formula & space group & theory & remark & result \\
\hline
B$_{3}$CCr & Pmn2$_{1}$, no. 31 & DFT (r2SCAN) & - & net magnetic moment 0.00 μB per atom \\
B$_{6}$CaMn$_{2}$ & Immm, no. 71 & DFT (PBE) & - & formation energy -0.45 eV per atom \\
NaRb$_{5}$Se$_{3}$ & Amm2, no. 38 & G0W0 with the Wannier-Mott model (from r2SCAN) & with the Wannier-Mott model standing in for that equation & computed optical gap by G0W0 and the Bethe-Salpeter equation 3.37 eV \\
Ce1 H2 Ir1 Ni1 & P6_3/mmc & DFT (r2SCAN) & - & computed band gap 0.00 eV \\
Lu3O3(BO3) & P21/m & DFT (PBE) & - & net magnetic moment 0.00 μB per atom \\
NaO3 & Imm2 & DFT (PBEsol) & - & net magnetic moment 0.00 μB per atom \\
CoMnNiSb & F$\bar{4}$3m, no. 216 & DFT (PBE) & - & volume 13.7 Å³ per atom \\
Au$_{2}$NiZn & P4/mmm, no. 123 & DFT (r2SCAN) & - & volume 14.7 Å³ per atom \\